Relaxed structures from a DFT study of one Li atom on free-standing pristine monolayer 1H-WSe2, at 2% biaxial tension

They can include metastable forms and reference structures, such as a clean host or a free molecule. Learned potentials proposed many of the starting structures, and made any amorphous part.

A slab (LiSe54W27, net moment 1 μB), relaxed in r2SCAN+rVV10:
82
Lattice="15.1432 8.743 0 -15.1432 8.743 0 0 0 17" pbc="T T F"
Se 1.689 0.976 6.12
Se -6.736 3.887 6.117
Se -3.371 3.884 6.12
Se 0.004 3.884 6.12
Se 3.369 3.888 6.117
Se 6.734 3.888 6.116
Se -11.778 6.805 6.12
Se -8.414 6.801 6.112
Se -5.05 6.799 6.112
Se -1.684 6.795 6.116
Se 1.682 6.799 6.112
Se 5.047 6.801 6.111
Se 8.411 6.805 6.121
Se -10.093 9.717 6.117
Se -6.731 9.714 6.112
Se -3.366 9.71 6.117
Se -0.002 9.71 6.117
Se 3.363 9.714 6.111
Se 6.726 9.717 6.117
Se 10.087 9.719 6.12
Se -5.045 12.625 6.12
Se -1.684 12.62 6.12
Se 1.678 12.625 6.12
Se 5.042 12.631 6.116
Se -1.684 0.973 6.151
Se 11.775 6.799 6.151
Se 0.001 15.542 6.151
W 3.37 1.946 7.762
W 0.026 1.952 7.769
W -8.418 4.861 7.755
W -5.053 4.862 7.756
W -1.684 4.854 7.759
W 1.686 4.862 7.756
W 5.05 4.861 7.755
W 8.414 4.859 7.76
W -13.44 7.791 7.769
W -10.09 7.773 7.756
W -6.731 7.772 7.753
W -3.368 7.766 7.755
W 0 7.767 7.755
W 3.364 7.771 7.752
W 6.722 7.773 7.756
W 10.073 7.791 7.769
W 13.46 7.772 7.784
W -8.409 10.687 7.755
W -5.051 10.68 7.757
W -1.684 10.679 7.762
W 1.684 10.679 7.756
W 5.042 10.687 7.755
W 8.406 10.689 7.762
W 11.75 10.695 7.769
W -3.361 13.572 7.769
W -0.007 13.572 7.769
W 3.362 13.602 7.759
Se -1.684 1.02 9.399
Se 1.702 0.983 9.413
Se -6.739 3.894 9.397
Se -3.376 3.901 9.401
Se 0.009 3.901 9.401
Se 3.371 3.894 9.397
Se 6.73 3.886 9.396
Se -11.761 6.801 9.401
Se -8.41 6.801 9.396
Se -5.052 6.803 9.396
Se -1.684 6.8 9.396
Se 1.684 6.803 9.396
Se 5.043 6.801 9.396
Se 8.394 6.801 9.401
Se 11.735 6.776 9.399
Se -10.086 9.716 9.397
Se -6.732 9.711 9.396
Se -3.37 9.704 9.397
Se 0.003 9.704 9.397
Se 3.365 9.711 9.396
Se 6.718 9.717 9.397
Se 10.074 9.726 9.413
Se -5.057 12.613 9.401
Se -1.684 12.606 9.413
Se 1.69 12.613 9.401
Se 5.046 12.629 9.395
Se 0.041 15.519 9.4
Li 13.46 7.771 10.889

A slab (LiSe54W27, net moment 1 μB), relaxed in r2SCAN+rVV10:
82
Lattice="15.1432 8.743 0 -15.1432 8.743 0 0 0 17" pbc="T T F"
Se -1.691 0.977 6.088
Se 1.688 0.977 6.089
Se -6.737 3.89 6.064
Se -3.374 3.888 6.069
Se -0.001 3.885 6.07
Se 3.372 3.888 6.069
Se 6.734 3.89 6.064
Se -11.779 6.801 6.072
Se -8.417 6.804 6.064
Se -5.052 6.801 6.062
Se -1.685 6.797 6.065
Se 1.682 6.797 6.065
Se 5.05 6.801 6.062
Se 8.414 6.804 6.064
Se 11.777 6.801 6.072
Se -10.091 9.719 6.068
Se -6.729 9.717 6.063
Se -3.366 9.711 6.062
Se -0.001 9.708 6.064
Se 3.364 9.711 6.062
Se 6.726 9.717 6.062
Se 10.088 9.719 6.068
Se -5.045 12.629 6.066
Se -1.681 12.621 6.067
Se 1.679 12.621 6.067
Se 5.042 12.629 6.065
Se -0.001 15.533 6.09
W -3.39 1.955 7.715
W -0.002 1.959 7.716
W 3.388 1.955 7.715
W -8.417 4.861 7.704
W -5.057 4.863 7.706
W -1.686 4.858 7.709
W 1.684 4.857 7.709
W 5.054 4.863 7.706
W 8.415 4.861 7.705
W -13.45 7.766 7.716
W -10.093 7.775 7.709
W -6.732 7.774 7.703
W -3.369 7.77 7.703
W -0.001 7.767 7.704
W 3.367 7.77 7.703
W 6.729 7.774 7.703
W 10.091 7.775 7.709
W 13.447 7.766 7.716
W -8.407 10.69 7.706
W -5.046 10.685 7.703
W -1.685 10.678 7.706
W 1.682 10.678 7.706
W 5.044 10.685 7.703
W 8.404 10.69 7.706
W -3.362 13.595 7.709
W -0.001 13.57 7.715
W 3.36 13.595 7.709
Se -1.707 0.987 9.347
Se 1.704 0.987 9.347
Se -6.739 3.891 9.346
Se -3.379 3.902 9.35
Se 3.377 3.902 9.35
Se 6.736 3.891 9.346
Se -8.411 6.802 9.346
Se -5.053 6.804 9.345
Se -1.686 6.803 9.345
Se 1.684 6.803 9.345
Se 5.05 6.805 9.345
Se 8.408 6.802 9.346
Se -6.726 9.716 9.344
Se -3.369 9.709 9.345
Se -0.001 9.706 9.346
Se 3.367 9.709 9.344
Se 6.723 9.716 9.344
Se -5.049 12.625 9.345
Se 5.047 12.625 9.344
Se -0.001 15.514 9.345
Se -0.001 3.901 9.353
Se -11.766 6.793 9.351
Se 11.764 6.793 9.351
Se -10.076 9.717 9.351
Se 10.074 9.717 9.351
Se -1.69 12.609 9.352
Se 1.688 12.609 9.352
Li 0 17.481 10.938

A slab (LiSe54W27, net moment 1 μB), relaxed in r2SCAN+rVV10:
82
Lattice="15.1432 8.743 0 -15.1432 8.743 0 0 0 17" pbc="T T F"
Se -1.663 0.96 6.141
Se -6.714 3.879 6.11
Se -3.354 3.878 6.116
Se 0.019 3.873 6.14
Se 3.393 3.879 6.116
Se -8.399 6.791 6.11
Se -5.034 6.789 6.11
Se -1.667 6.787 6.115
Se 1.706 6.787 6.114
Se 5.073 6.789 6.109
Se 8.438 6.791 6.109
Se -13.442 9.702 6.141
Se -10.075 9.706 6.115
Se -6.711 9.704 6.107
Se -3.347 9.701 6.107
Se 0.019 9.696 6.109
Se 3.386 9.702 6.107
Se 6.75 9.705 6.107
Se 10.114 9.707 6.115
Se -8.39 12.621 6.11
Se -5.027 12.616 6.107
Se -1.661 12.612 6.11
Se 1.7 12.612 6.11
Se 5.065 12.616 6.107
Se -3.343 15.528 6.114
Se 0.019 15.522 6.116
Se 3.381 15.528 6.115
W -8.398 4.848 7.749
W -6.715 7.762 7.749
W 6.754 7.762 7.749
W -5.028 10.674 7.747
W -1.663 10.669 7.749
W 1.702 10.669 7.749
W 5.067 10.674 7.747
W -6.707 13.591 7.749
W -3.363 1.946 7.762
W 0.019 1.931 7.776
W -5.038 4.851 7.756
W -1.685 4.853 7.762
W 1.723 4.853 7.762
W 5.076 4.851 7.755
W -10.078 7.761 7.753
W -3.353 7.762 7.751
W 0.019 7.758 7.753
W 3.392 7.762 7.75
W 10.116 7.761 7.753
W -11.741 10.689 7.762
W -8.388 10.679 7.751
W 8.427 10.679 7.75
W -3.344 13.581 7.75
W 0.019 13.578 7.756
W 3.383 13.581 7.751
W -1.659 16.481 7.762
W 1.698 16.48 7.762
Se -3.365 3.885 9.404
Se 0.02 3.918 9.395
Se 3.404 3.885 9.403
Se -8.395 6.789 9.391
Se -5.037 6.795 9.392
Se -1.672 6.803 9.394
Se 1.711 6.803 9.394
Se 5.076 6.795 9.392
Se 8.434 6.789 9.39
Se -13.403 9.68 9.395
Se -10.059 9.703 9.394
Se -6.707 9.705 9.389
Se -3.349 9.704 9.389
Se 0.019 9.7 9.39
Se 3.388 9.704 9.389
Se 6.746 9.704 9.389
Se 10.097 9.703 9.394
Se 13.441 9.68 9.396
Se -8.383 12.621 9.392
Se -5.028 12.613 9.389
Se -1.665 12.606 9.392
Se 1.704 12.606 9.393
Se 5.067 12.613 9.389
Se 8.422 12.621 9.392
Se -3.354 15.516 9.394
Se 0.019 15.509 9.404
Se 3.393 15.516 9.394
Li 0.021 1.931 10.893

A slab (LiSe54W27, net moment 1 μB), relaxed in r2SCAN+rVV10:
82
Lattice="15.1432 8.743 0 -15.1432 8.743 0 0 0 17" pbc="T T F"
Se -0.001 4.057 6.758
Se -11.631 6.714 6.757
Se 11.629 6.714 6.758
Se -1.678 0.968 6.924
Se 1.676 0.968 6.924
Se -6.708 3.872 6.859
Se -3.357 3.898 6.858
Se 3.355 3.898 6.858
Se 6.706 3.873 6.859
Se -8.368 6.783 6.858
Se -5.033 6.801 6.851
Se -1.693 6.848 6.858
Se 1.69 6.848 6.858
Se 5.03 6.801 6.85
Se 8.366 6.783 6.858
Se -10.09 9.7 6.858
Se -6.738 9.7 6.851
Se -3.376 9.728 6.851
Se -0.001 9.741 6.859
Se 3.373 9.728 6.85
Se 6.736 9.699 6.851
Se 10.088 9.7 6.858
Se -5.086 12.597 6.858
Se -1.7 12.63 6.858
Se 1.697 12.63 6.858
Se 5.084 12.597 6.858
Se -0.001 15.549 6.924
Li 0 0 8.495
W -3.397 1.96 8.5
W 3.395 1.961 8.5
W -0.001 2.311 8.5
W -8.384 4.84 8.5
W 8.382 4.84 8.5
W -5.031 4.865 8.5
W -1.667 4.905 8.5
W 1.665 4.905 8.5
W 5.029 4.865 8.5
W -13.143 7.587 8.5
W 13.142 7.588 8.5
W -10.064 7.733 8.5
W 10.061 7.733 8.5
W -6.705 7.765 8.5
W -3.375 7.798 8.5
W -0.001 7.806 8.5
W 3.372 7.798 8.5
W 6.702 7.765 8.5
W -8.416 10.666 8.5
W -5.068 10.666 8.5
W -1.7 10.697 8.5
W 1.697 10.697 8.5
W 5.065 10.665 8.5
W 8.414 10.666 8.5
W -3.416 13.591 8.5
W -0.001 13.564 8.5
W 3.413 13.591 8.5
Se -1.677 0.967 10.076
Se 1.675 0.967 10.076
Se -6.708 3.872 10.141
Se -3.357 3.898 10.142
Se 3.355 3.898 10.142
Se 6.706 3.873 10.141
Se -8.368 6.783 10.142
Se -5.033 6.801 10.149
Se -1.693 6.849 10.142
Se 1.69 6.849 10.142
Se 5.03 6.801 10.149
Se 8.366 6.783 10.142
Se -10.09 9.7 10.142
Se -6.739 9.7 10.149
Se -3.376 9.728 10.149
Se -0.001 9.741 10.141
Se 3.373 9.728 10.149
Se 6.736 9.699 10.149
Se 10.088 9.7 10.142
Se -5.087 12.597 10.142
Se -1.7 12.631 10.143
Se 1.697 12.63 10.142
Se 5.084 12.597 10.142
Se -0.001 15.55 10.076
Se -0.001 4.057 10.243
Se -11.631 6.714 10.242
Se 11.629 6.714 10.242
